Computed values

amorphous HfO2 on monolayer MoS2, S atom (bonded to 3 Mo at 2.35 to 2.36 Å; 3.2 Å from the defect's centre; 1.5 Å into the monolayer MoS2 from the other interface) at an S vacancy (charge 0; 1.5 Å into the monolayer MoS2 from the interface) in a stack / HSE06 on HSE06+D3(BJ) geometries (remark: one small model of the interface) / intrinsic-atomic-orbital (IAO) charge of S (ground state): -0.14 e